DFT results

Calculations on PtMnAs (F-43m, no. 216) (no spin) with DFT-PBEsol yield an energy referenced to the solution from a ferromagnetic initial guess of 1729 meV per Mn atom.
Calculations on HfMn6Sn6 (P6/mmm) (no spin) with MS2 (remark: doubtful: it includes the strain energy of another functional's geometry) yield an energy referenced to the solution from a ferromagnetic initial guess of 693.0 meV per Mn atom.
Calculations on InMn6Sb (P-6m2, no. 187) (no spin) with DFT (LDA) (remark: doubtful: it includes the strain energy of another functional's geometry) yield an energy referenced to the solution from a ferromagnetic initial guess of 79.51 meV per Mn atom.
Calculations on MnC2O6 (P2_1/c, no. 14) (spins alternating (001) planes) with revTPSS (remark: doubtful: it includes the strain energy of another functional's geometry) yield an energy referenced to the solution from a ferromagnetic initial guess of -11.16 meV per Mn atom.
Calculations on RbMnBr3 (P63/mmc) (no spin) with DFT-PBE yield an energy referenced to the solution from a ferromagnetic initial guess of 1978 meV per Mn atom.
Calculations on HfZrMn4 (P63mc) (no spin) with r²SCAN+rVV10 (remark: doubtful: it includes the strain energy of another functional's geometry) yield an energy referenced to the solution from a ferromagnetic initial guess of 109.8 meV per Mn atom.
With AM05, we obtain for C15 Mn2Zr (Fd-3m, no. 227) (no spin) (remark: doubtful: it includes the strain energy of another functional's geometry) an energy referenced to the solution from a ferromagnetic initial guess of 17.56 meV per Mn atom.
With WC, we obtain for AlMn6BSb (P-6, no. 174) (spins alternating (0001) planes) (remark: doubtful: it includes the strain energy of another functional's geometry) an energy referenced to the solution from a ferromagnetic initial guess of -1.86 meV per Mn atom.